HSE06 predicts that an interstitial O2 in amorphous InGaZnO_x (In:Ga:Zn = 5:1:6) (at a site beside a void where it rests at charge 0 as a triplet O2 molecule, with O bonded to Zn at 2.33 Å, and O bonded to In at 2.56 Å) (remark: a learned potential made the glass; not checked against measurements, and a related check on crystals missed; one site in one model; includes a lasting rearrangement of the glass) has an effective two-electron correlation energy (U_eff) of 0.45 eV.
r2SCAN on r2SCAN+rVV10 geometries gives a C atom (in C2H6N; bonded to 3 H and N; 1.3 Å above the adsorbate-free surface's top heavy atom) of the adsorbed product of the step SiMe3(NMe2) → SiMe3* + NMe2* on clean m-ZrO2(-111) (at a coverage of 0.75/nm²) (remark: the product may have lower forms) a ground-state QTAIM charge of C of 0.33 e, a Bader charge on core-ionised C, counting the hole's positive charge of -0.78 e and a ΔN_Bader of the adsorbate (core-hole state minus ground state, overestimates charge transfer) of 0.21.
ωB97M-V/C-PCM//B3LYP-D4 predicts that the aqueous cleavage of the Si-N bond of Si(OH)3-NH2 (a cluster model of silicon nitride) by NH2OH (by its O) (3 additional explicit H₂O, etchant at 1 mol L⁻¹, associative reaction path) (remark: this method missed its lab check) has a relative Gibbs energy of the pre-reactive complex (25 °C, separated reactants as zero) of 28.3 kJ/mol, a first transition-state free energy referenced to the reactants at infinite separation (silicon–oxygen bond formation, 25 °C) of 60.4 kJ/mol, a Gibbs free energy of the first intermediate (adduct) relative to the separated reactants at 25 °C of 34.6 kJ/mol, a ΔG(separated reactants → adduct Int2) at 25 °C of 4.6 kJ/mol, a ΔG(TS3, Si–N cleavage) vs. separated reactants at 25 °C of 16.9 kJ/mol and a Gibbs energy ΔG of the post-reactive complex relative to the reactants at infinite separation (25 °C) of -22.5 kJ/mol.
PBEsol at r2SCAN's lattice gives the complex formed by Cl replacing O and interstitial H in corundum (Al2O3) (charge 0, C1 symmetry, local vibrational mode: the highest of 3, an asymmetric Al-H-Al stretch) (remark: rough, as the stretch pulls hard on its neighbours) a harmonic vibrational frequency (80-site supercell, single k-point) of 2393 1/cm.
PBEsol gives Sc/Sb co-substituted anatase TiO2 with 2 Sc and 2 Sb on the Ti sublattice per 8 f.u. (most stable configuration found, fully relaxed cell, P2221 symmetry, ideal anatase axes with a ≤ b) (remark: the same calculation in PBEsol on the r2SCAN+rVV10 structure missed its lab check) an optical relative permittivity parallel to a of 5.18, an ε∞ (E ∥ b) of 5.18 and an electronic (ion-clamped) permittivity along c of 5.13.
RPBE//rev-vdW-DF2 predicts that the reaction Ta(N(CH3)2)2(NH3)* → Ta(N(CH3)2)2* + NH3* on N-terminated ε-TaN(10-11) (remark: this method puts whole depositions too far uphill) has a reaction energy with each species adsorbed separately of -0.95 eV.
r²SCAN gives substitutional Co on Al sites at the Σ5 (210)[001] STGB in L1₂ Al3Sc (with 0.89 solute atoms per square nanometre) a minimum Co-Al distance of 2.37 angstrom and a Δδn (normal expansion, relative to clean GB) of -0.12 angstrom.
scalar-relativistic MP2 gives the Al–Kr pair (neutral atoms, isolated) (zero of energy at infinitely separated atoms, lowest electronic state obtained) (remark: not checked against measurements) an energy relative to the separated atoms at R = 0.25 Å of 5559.4 eV, an energy relative to the separated atoms at R = 0.3 Å of 3623.8 eV, an energy relative to the separated atoms at R = 0.35 Å of 2468.1 eV, an energy relative to the separated atoms at R = 0.4 Å of 1755.2 eV, an energy relative to the separated atoms at R = 0.45 Å of 1296.2 eV and an energy relative to the separated atoms at R = 0.5 Å of 980.3 eV.
RPBE-D3//r2SCAN+rVV10 predicts that BCl3 on amorphous HfO2 (6.7 F per nm²) (undissociated, 0.84 molecules/nm²) (remark: not checked against measurements; one small patch, and a learned potential made the glass; the surface is metastable, as it has a lower form) has a ΔE_ads (negative means binding) of -0.97 eV.
r²SCAN predicts that interstitial N in Al (space group Fm-3m) (periodic simulation cell of 108 sites) has a QTAIM atomic charge q(N) of -2.46 e, a minimum N-Al distance of 1.86 angstrom, a N coordination number (CN) of 4, a trace of the relaxation volume tensor of 10.8 Å3 and an isotropic elastic dipole P_iso of 6.3 eV.
r2SCAN+rVV10//rev-vdW-DF2 gives the reaction Rh(acac)3* → Rh(acac)2* + acac* on Si-terminated MnP-type RhSi(011) (axes b < a < c) (acac: acetylacetonate) (remark: this method puts whole depositions too far uphill) a reaction energy with each species adsorbed separately of -3.37 eV.
DD-PBE0 gives self-localized holes in the peroxide configuration (q = +2) in an amorphous In-Ga-O network with 1 In to every 1 Ga (on atoms within a few Å of an O site at the VBM, initial O–In bond lengths 2.04, 2.10 and 2.11 Å, EF at the CBM, relative to the pristine film) (remark: a learned potential made the glass; not checked against measurements, and a related check on crystals missed; one site in one model) an E_f (q = +2) of 4.03 eV.
PBEsol predicts that the band of the O-H stretch of hydrogen-bonded OH bonded to Si (the higher in wavenumber of 2 such; one mode per cell) at the reacting site after the step O-H* + SiMe2(NMe2)2 → O-SiMe2(NMe2)* + HNMe2 on (101) surface of α-cristobalite SiO2 with 4.9 Q³ silanols/nm² (slab model with a cell area of 1.6 nm²) (remark: not checked against measurements; the product may have lower forms; rough, from few k-points) has a per-cell infrared absorption intensity summed over x and y in the surface plane of 1100 km/mol.
r²SCAN gives P42/nmc tetragonal ZrO2, Gd on 12.5% of cation sites, compensating O vacancies on 3.12% of O sites (in-plane lattice fixed to the polar phase's (001) plane at -2% biaxial strain, most stable orientation of this phase, one Zr28Gd4O62 special quasirandom structure) (remark: not checked against measurements; the tetragonal cell is distorted, and is tetragonal only on average) a one third of the trace of the optical dielectric tensor of 4.94.
r2SCAN+rVV10//rev-vdW-DF2 predicts that Al(C2H5)Cl2 surface species on a RuAl(100) slab with aluminum termination (remark: the same calculation in rev-vdW-DF2 missed its lab check on binding energies) has an adsorption Gibbs free energy ΔG_ads(T, p) at T = 200 °C and p = 10 Pa, harmonic approximation of -0.98 eV, an adsorption Gibbs free energy ΔG_ads(T, p) at T = 300 °C and p = 10 Pa, harmonic approximation of -0.70 eV and an adsorption Gibbs free energy ΔG_ads(T, p) at T = 400 °C and p = 10 Pa, harmonic approximation of -0.42 eV.
B3LYP-D4/C-PCM gives the second intermediate in the aqueous cleavage of the Si-O bond of Si(OSi(OH)3)2F-OSi(OH)3 (a cluster model of SiO2) by water (helped by H3PO4) (3 further explicit waters, etchant at 1 mol/L, associative path; at this point: adduct) a Si-O bond distance (bond to the leaving group) of 1.818 angstrom.
RPBE on rescaled r2SCAN geometries gives the Al-S pair (Al on Cu's site and S on Cu's site) in Cu (space group Fm-3m) (108-site supercell) (remark: the same calculation in r2SCAN missed its lab check on indium's pairs in Cu and Ag) a binding energy of the lowest-energy configuration found (positive = attractive) of 0.025 eV.
transition-state theory on r2SCAN+rVV10 predicts that the reaction Hf(NEtMe)4 → C12H31HfN4* + H* (by C-H scission; Hf(NEtMe)4 = tetrakis(ethylmethylamido)hafnium) at a full inhibitor layer of bis(dimethylamino)dimethylsilane (bound by SiMe2(NMe2)2 → SiC4H12N* + C2H6N*; 1.3 per nm²) on clean (110) surface of tungsten (supercell area 1.48 nm², p_gas = 10 Pa) (remark: not checked against measurements; an unconfirmed saddle; with estimated vibrations) has an Arrhenius Ea of the reaction from the adsorbed state at 250 °C of 1.46 eV, a log10 of the forward prefactor in s⁻¹ at 250 °C, with the adsorbed state as the initial state of 9.4, a log10 of the first-order rate constant for reaction of the adsorbed species, in s⁻¹, at 250 °C of -4.7 and a log10 of the reaction probability per impingement at T = 250 °C of -18.0.
rev-vdW-DF2 predicts that Mo(CH2CHCHCH2)2(CH2CHCCH2) adsorbed on Mo(110) has a shortest bond between an Mo atom of the adsorbate and an Mo atom of the surface of 2.47 angstrom, a shortest adsorbate-to-substrate C–Mo bond distance of 2.12 angstrom, a shortest adsorbate-to-substrate H–Mo bond distance of 2.07 angstrom, a longest carbon-hydrogen bond length in the adsorbate of 1.16 angstrom, a maximum C–C bond distance in the adsorbate of 1.52 angstrom and a longest molybdenum-carbon bond length in the adsorbate of 2.39 angstrom.
LAK on r2SCAN geometries predicts that an In atom (neighbours O at 2.13, 2.19, 2.28, 2.43 and 2.61 Å; nearest metal Ga at 2.98 Å; 2.55 Å from the defect) with the most spin in its sphere at an O vacancy holding one H (charge 0; as H on metal; the missing O was bonded to 3 In and 1 Ga; nearest metals Ga at 2.2 Å, In at 2.4 Å, In at 2.5 Å, In at 2.6 Å and Zn at 3.1 Å) in amorphous oxide with a metal composition of In:Ga:Zn = 1:2:1 (remark: not checked against measurements; a learned potential made the glass; it may ionize in a larger cell; the isotropic part lacks core polarization; this form is never the stable one in HSE06) has a Fermi contact term for ¹¹⁵In of 7480 MHz, a smallest-magnitude principal value of the ¹¹⁵In hyperfine tensor of 7414 MHz, an A_mid(¹¹⁵In) (hyperfine principal value of intermediate magnitude) of 7429 MHz and a ¹¹⁵In A-tensor principal value (largest by absolute value) of 7597 MHz.
scalar-relativistic Hartree-Fock gives an isolated pair of neutral F and Co atoms (lowest electronic state found, head-on collision, by centre-of-mass energy) (remark: not checked against measurements) a distance of closest approach r0 at E = 1 eV of 1.407 angstrom, a distance of closest approach r0 at E = 3 eV of 1.346 angstrom, a distance of closest approach r0 at E = 10 eV of 1.210 angstrom, a distance of closest approach r0 at E = 30 eV of 1.019 angstrom, a distance of closest approach r0 at E = 100 eV of 0.773 angstrom and a distance of closest approach r0 at E = 300 eV of 0.568 angstrom.
DD-PBE0 on HSE06 geometries predicts that C replacing Si in β-Si3N4 (charge +1, spin 1/2, about Cs symmetry, nucleus: Si with 4 N at 1.72 to 1.73 Å, 1.72 Å from the atom with the most spin) (remark: the isotropic part lacks core polarization) has an isotropic hyperfine constant a(²⁹Si) of 30.4 MHz and a ²⁹Si anisotropic hyperfine parameter b (with A∥ = a + 2b) of 0.69 MHz.
RPBE on rescaled r2SCAN geometries gives interstitial C in Ir (space group Fm-3m) (minimum-energy position, CN = 6 (C–Ir), via dissociation of CH4 into dissolved C and free H2) (remark: the same calculation in r2SCAN missed its lab check on heats of solution) an E_sol (no ZPE) of 3.91 eV and a ZPE-corrected solution energy (ZPE from r2SCAN) of 3.37 eV.
HSE06 (relaxed in HSE06) gives a-InGaZnO4:H_i (realization no. 1 of the 168-atom cell, electron chemical potential at the CBM, atomic reference ½H2) (remark: a learned potential made the glass; not checked against measurements) a formation energy of the most favorable site in the +1 charge state of -1.05 eV and a formation energy of the charge -1 defect at its most stable site, with only hydrides counted in the -1 state of 0.49 eV.